DFT results

Calculations on solute Zn atoms in orthorhombic dimolybdenum carbide (space group Pbcn) (chemical potentials bounded by the elemental phases or spontaneous vacancy formation, competing compounds not considered) with optB86b-vdW on r²SCAN geometries (remark: the same calculation in r2SCAN missed its lab check) yield an equilibrium activation energy of diffusion by Mo vacancies, from its most stable site (Mo-rich) of 5.29 eV and an equilibrium activation energy of diffusion by Mo vacancies, from its most stable site (C-rich) of 5.01 eV.
With r²SCAN, we obtain for solute Si atoms in cubic Mo<sub>3</sub>Al (space group Pm-3n) (chemical potentials bounded by the elemental phases or spontaneous vacancy formation, competing compounds not considered) (remark: this method missed its lab check; this route is in doubt) an equilibrium activation energy of diffusion by Mo vacancies, from its most stable site (Mo-rich) of 7.35 eV and an equilibrium activation energy of diffusion by Mo vacancies, from its most stable site (Al-rich) of 5.64 eV.
Calculations on solute In atoms in orthorhombic molybdenum mononitride (space group Pnma) (chemical potentials bounded by the elemental phases or spontaneous vacancy formation, competing compounds not considered) with RPBE on r²SCAN geometries (remark: the same calculation in r2SCAN missed its lab check; the perfect host can distort, which makes this less sure; this route is in doubt) yield an equilibrium activation energy of diffusion by Mo vacancies, from its most stable site (Mo-rich) of 2.76 eV and an equilibrium activation energy of diffusion by Mo vacancies, from its most stable site (N-rich) of 2.32 eV.
With PBEsol on r²SCAN geometries, we obtain for solute Ni atoms in cubic trimolybdenum silicide (space group Pm-3n) (chemical potentials bounded by the elemental phases or spontaneous vacancy formation, competing compounds not considered) (remark: the same calculation in r2SCAN missed its lab check; this route is in doubt) an equilibrium activation energy of diffusion by Mo vacancies, from its most stable site (Mo-rich) of 5.48 eV and an equilibrium activation energy of diffusion by Mo vacancies, from its most stable site (Si-rich) of 3.51 eV.
Calculations on solute Ca atoms in hexagonal molybdenum phosphide (space group P-6m2) (chemical potentials bounded by the elemental phases or spontaneous vacancy formation, competing compounds not considered) with PBEsol on r²SCAN geometries (remark: the same calculation in r2SCAN missed its lab check; this route is in doubt) yield an equilibrium activation energy of diffusion by Mo vacancies, from its most stable site (Mo-rich) of 6.27 eV and an equilibrium activation energy of diffusion by Mo vacancies, from its most stable site (P-rich) of 4.75 eV.